SCAN run on Mg-Ti-Co-Rh compound Mg3TiCo2Rh2 in P-4m2 (remark: doubtful: it includes the strain energy of another functional's geometry) finished: energy of mixing from Mg3TiRh4 and Mg3TiCo4 in the P4/mmm structure = -1.633 meV/atom